DFT results

r2SCAN+D4 run on AgI (P-3m1) finished: effective mass of electrons = 0.27 m_e [lab value: AgI (phase not stated): electron mass = 0.53 m_e (weighted average over directions)]
r²SCAN run on CuSbS₂ (#62) finished: effective mass of electrons = 0.60 m_e
r2SCAN+rVV10 run on cesium chromium iodide CsCrI₃ (#15) finished: effective mass of electrons = 2.93 m_e
r2SCAN+D4 run on ZrAsBr (#59) finished: effective mass of electrons = 1.16 m_e
r2SCAN+rVV10 run on lithium mercury oxide Li₂HgO₂ (#139) finished: effective mass of electrons = 0.44 m_e
r²SCAN run on thallium vanadium oxide Tl₄V₂O₇ (#164) finished: effective mass of electrons = 1.85 m_e
r2SCAN+rVV10 run on RbFeSe2 (I-42d) finished: effective mass of electrons = 2.16 m_e
r2SCAN+rVV10 run on KMn2SbSe (Cmcm) finished: effective mass of electrons = 1.28 m_e
r2SCAN+rVV10 run on potassium tin antimonide KSnSb (#166) finished: effective mass of electrons = 0.29 m_e
r²SCAN run on In₃AsSe₂S (#8) finished: effective mass of electrons = 0.15 m_e
r2SCAN+rVV10 run on Zn₂SeCl₂ (#5) finished: effective mass of electrons = 0.31 m_e
r²SCAN run on lanthanum magnesium iodide LaMg₂I₇ (#63) finished: effective mass of electrons = 1.17 m_e
r²SCAN run on SbBO₄ (#82) finished: effective mass of electrons = 0.62 m_e
r²SCAN run on LuOI (P4/nmm) finished: effective mass of electrons = 1.95 m_e
r2SCAN+D4 run on ZrNCl (R-3m) finished: effective mass of electrons = 0.81 m_e
r²SCAN run on Ta₂NbN₃S₃ (#2) finished: effective mass of electrons = 0.56 m_e